Computed values

formula & symmetry & case & method & remark & calculated energy band gap [eV] & measured \\
\hline
Li₂BaSrSb₂ & P-3m1 & (11-20) surface plane, slab thickness = 4.8 Å & TASK & - & 2.13 & - \\
InBiTe2 & R3m & - & HISS & - & 0.50 & - \\
Ca₂MgSe₃ & Immm & (100) surface plane, slab thickness = 8.1 Å & HSE06 & - & 2.28 & - \\
Li₃CeBi₂ & P-3m1 & (10-10) surface plane, slab thickness = 12.1 Å & SCAN+rVV10 & doubtful: so small a gap may close between the k-points & 0.08 & - \\
Ta₈Mo & I4/mmm & - & HSE06 & - & 0.00 & - \\
Cd₂Hg₄S₅Te & P3 & - & r²SCAN & - & 0.26 & - \\
Y2FeAl6 & Fm-3m & - & LDA & - & 0.00 & - \\
SrIn₂O₄ & P2₁/m & - & HSE06 & - & 3.65 & SrIn2O4 (tunnel structure, Pnma): band gap 3.6 eV \\
marcasite-type RuN₂ & - & (100) surface plane, slab thickness = 6.1 Å & HSE06 & - & 0.00 & - \\
Ti4NO & I41md & - & HISS & - & 0.00 & - \\
Mg₂LaZn₂Sn₂ & - & film with its surfaces parallel to the (11-20) planes, around 9 Å in thickness, indices relative to the ordered structure's axes & HSE06 & - & 0.00 & - \\
AgBrCl & Cm & free-standing 2D crystal, 3L & HISS & - & 0.00 & - \\